Computed values

According to r2SCAN + T-matrix and Boltzmann transport, a copper atom occupying an aluminum lattice site (Cu_Al) in B3 AlP (charge -2, no free-carrier scattering, 1e20 defects/cm³) (remark: this method missed its lab check on dopants that give free carriers) has a lattice thermal conductivity κ_L at 300 K in the mass-only approximation for defect scattering of 68.7 W/m-K.

According to r2SCAN + T-matrix and Boltzmann transport, substitutional erbium on the tin site in cassiterite (SnO₂) (charge -1, no free-carrier scattering, 1e20 defects/cm³, averaged over directions) (remark: this method missed its lab check on dopants that give free carriers) has a lattice thermal conductivity κ_L at 300 K in the mass-only approximation for defect scattering of 43.9 W/m-K.

According to r2SCAN + T-matrix and Boltzmann transport, a germanium atom occupying a carbon lattice site (Ge_C) in 4H-SiC (4H polytype, hexagonal (h) C site, charge +2, 2 unpaired electrons, no free-carrier scattering, 1e20 defects/cm³, averaged over directions) (remark: this method missed its lab check on dopants that give free carriers; the defect's scattering is probably a little low; leaves out scattering by the defect's spin or reorientation; rough, as its electronic state depends on the k-points; the force constants are rough; sensitive to a small gap between the defect's levels) has a LTC at 300 K with the defect modelled solely by changes in interatomic force constants of 160 W/m-K.

At the HSE06 (partly with r2SCAN force constants) + T-matrix and Boltzmann transport level, magnesium in an interstitial position (Mg_i) in α-GaN (charge +2, no free-carrier scattering, 1e20 defects/cm³) (remark: the same calculation in r2SCAN missed its lab check on dopants that give free carriers; the defect's scattering is probably a little low) shows a lattice thermal conductivity perpendicular to the c axis at 300 K of 128 W/m-K and a lattice thermal conductivity along the c axis at 300 K of 119 W/m-K.

At the r2SCAN + T-matrix and Boltzmann transport level, Y on Mg's site in MgO in Fm-3m (charge +1, no free-carrier scattering) (remark: this method missed its lab check on dopants that give free carriers; the defect's scattering is probably a little low) shows a 300 K lattice thermal conductivity at a defect density of 1E17 cm-3 of 53.7 W/m-K, a lattice thermal conductivity κ_L (300 K, 1e18 defects/cm³) of 53.5 W/m-K, a lattice thermal conductivity at 300 K for a defect concentration of 1 × 10¹⁹ cm⁻³ of 51.2 W/m-K, a lattice thermal conductivity κ_L (300 K, 1e20 defects/cm³) of 39.7 W/m-K and a lattice thermal conductivity at 300 K for a defect concentration of 1 × 10²¹ cm⁻³ of 19.7 W/m-K.

According to r2SCAN + T-matrix and Boltzmann transport, substitutional chlorine (Cl_Si) in diamond cubic Si (charge +1, no free-carrier scattering, 1e20 defects/cm³) (remark: this method missed its lab check on dopants that give free carriers; rough, as its electronic state depends on the k-points; rough, as an atom is too loosely held to be harmonic; its structure depends on the supercell's size) has a lattice thermal conductivity κ_L at 300 K in the mass-only approximation for defect scattering of 159 W/m-K and a LTC at 300 K with the defect modelled solely by changes in interatomic force constants of 59.6 W/m-K.

At the r2SCAN + T-matrix and Boltzmann transport level, a germanium atom occupying an indium lattice site (Ge_In) in zinc-blende InAs in F-43m, no. 216 (charge +1, no free-carrier scattering) (remark: this method missed its lab check on dopants that give free carriers; the defect's scattering is probably a little low; the host's gap nearly or wholly closes in this functional) shows a 300 K lattice thermal conductivity at a defect density of 1E17 cm-3 of 24.2 W/m-K, a lattice thermal conductivity κ_L (300 K, 1e18 defects/cm³) of 24.1 W/m-K, a lattice thermal conductivity at 300 K for a defect concentration of 1 × 10¹⁹ cm⁻³ of 23.3 W/m-K, a lattice thermal conductivity κ_L (300 K, 1e20 defects/cm³) of 18.9 W/m-K and a lattice thermal conductivity at 300 K for a defect concentration of 1 × 10²¹ cm⁻³ of 10.6 W/m-K.

According to HSE06 (partly with r2SCAN force constants) + T-matrix and Boltzmann transport, Pt on In's site in bixbyite In2O3 in Ia-3 (S6-symmetric In site, charge +1, no free-carrier scattering, 1e20 defects/cm³) (remark: the same calculation in r2SCAN missed its lab check on dopants that give free carriers) has a lattice thermal conductivity κ_L at 300 K in the mass-only approximation for defect scattering of 11.9 W/m-K.